crystal	symmetry	case	experimental value	functional	remark	VBM depth below vacuum [eV]
In2S3	R-3	(11-20) surface, 6.5 Å film	-	HSE06	-	6.97
Na3AsS4	P-421c	(001) surface, 18.0 Å film	-	HSE06@PBE	-	6.64
TiZrPb2O6 (010)	Amm2	4.0 Å thin film	-	LDA	-	5.03
Ga2In3P4As (010)	Imm2	6.1 Å thin film	-	PBEsol	-	4.94
GeSi2N4 (010)	P2_1/m	5.9 Å thin film	-	PBEsol	-	6.23
MoW2S3Se3	Cm	atomically thin sheet, 2L	-	PBE0@PBE	doubtful	5.93
PbBrI	P3m1	atomically thin sheet, number of layers: 1	-	HSE06@PBE	doubtful	7.06
galena (PbS)	Fm-3m	(110) surface, 8.5 Å film	PbS (Fm-3m): ionisation energy = 5 eV (photoemission threshold)	PBEsol	-	4.72
Cd2CaAs2 (11-20)	P-3m1	6.6 Å thin film	-	PBEsol	-	4.37
anatase (TiO2)	-	(110) slab, 6.6 Å thin film	TiO2 (anatase, I41/amd): ionisation energy = 7.3 eV (valence band maximum relative to vacuum)	HSE06	-	7.44
BiSb3Te6	Cm	sheet, 2 layers	-	PBEsol+D3	-	4.78
Bi2OS2	P4/nmm	atomically thin sheet, 2L	-	LDA	-	5.28
MgNaF3 (001)	Pnma	10.7 Å thin film	-	PBEsol	-	7.98
AlAs	-	(110)-oriented film, approximately 8 Å thick	-	PBEsol	-	5.40
CdSe	Fm-3m	(110) surface, 4.0 Å film	CdSe (phase not stated): ionisation energy = 6.62 eV (single crystal, (110) face, 1x1 surface)	RPBE	-	4.99
SnCs2Cl6 (111)	Fm-3m	11.5 Å thin film	-	revPBE	-	6.69